Calculated properties

With DFT-LDA, we obtain for trigonal BeTe3Zn2 (space group P3m1) (1.5 GPa) (remark: doubtful: the result may owe much to the strain of another method's geometry) a computed E_gap of 1.65 eV.
Calculations on orthorhombic BPd2 (space group Pnnm) with optB88-vdW yield a computed E_gap of 0.00 eV.
With GW (G0W0 from r²SCAN), we obtain for orthorhombic Ag2F5OP (space group Imm2) a computed E_gap of 5.31 eV.
With MN15-L, we obtain for rock-salt SZn (space group Fm-3m) a computed E_gap of 0.77 eV. Experimentally, SZn (phase not stated) has a band gap of 3.7 eV (bulk).
Calculations on hexagonal AuCa2CuP2 (space group P-6m2) (biaxial ε∥ = -1%, (10-10) plane) with LAK yield a computed E_gap of 0.00 eV.
Calculations on hexagonal GaPtZr (space group P63/mmc) (-0.75% strain applied along the [11-20] axis) with HSE06 hybrid DFT yield a computed E_gap of 0.00 eV.
Calculations on tetragonal CdHgMgSe3 (space group P-4m2) with TASK yield a computed E_gap of 1.71 eV.
Calculations on monoclinic As2BaO8Zr (space group C2/m) (in the BaTiAs2O8 lattice) with HSE12+SOC yield a computed E_gap of 6.49 eV.